Computed values

HfZr5Pd6 (C2/m) by DFT-r2SCAN -> net spin magnetisation including spin-orbit coupling 0.49 μB per formula unit
Rb3Cr2PuSe6 (C2/m) by r2SCAN+rVV10 -> formation energy relative to the convex hull 45 meV per atom, atomisation energy per atom 3.79 eV/atom, theoretical density 5.59 g/cm³, ΔHf (incl. SOC) -1.292 eV/atom
Nb12PtAl3 (Pmmm) by DFT-r2SCAN -> average atomic basin volume of niobium from Bader analysis 17.4 Å3, average atomic basin volume of platinum from Bader analysis 23.1 Å3, average atomic basin volume of aluminum from Bader analysis 15.4 Å3
Pd4Pt2B (Fddd) by DFT-r2SCAN -> modulus of elasticity in shear 37.2 GPa, E-modulus 105 GPa, lateral contraction ratio ν 0.41, theoretical density 13.9 g/cm³, bulk modulus 195 GPa, universal elastic anisotropy (AU) 0.62
Cu2Ag2AuZn2 (C2/m) by DFT-r2SCAN -> second-order elastic constant C11 149 GPa, second-order elastic constant C12 116 GPa, second-order elastic constant C13 91.4 GPa, second-order elastic constant C22 156 GPa, second-order elastic constant C23 119 GPa, second-order elastic constant C33 168 GPa
BaLaFe2O6 (Fm-3m) by r2SCAN+U -> mean Bader charge on barium atoms 1.56 e, mean Bader charge on lanthanum atoms 2.20 e, mean Bader charge on iron atoms 1.94 e, mean Bader charge on oxygen atoms -1.27 e
Li5Fe3Sn2O10 (P-1) by r2SCAN+U -> magnetization M 0.00 μ_B/atom
URh2Ge2 (P4/nmm) by DFT-r2SCAN -> N_6d(EF) of U in states/(eV·U atom) 0.58, N_5f(EF) of U in states/(eV·U atom) 1.28, N_4d(EF) of Rh in states/(eV·Rh atom) 0.39, N_4s(EF) of Ge in states/(eV·Ge atom) 0.035, N_4p(EF) of Ge in states/(eV·Ge atom) 0.27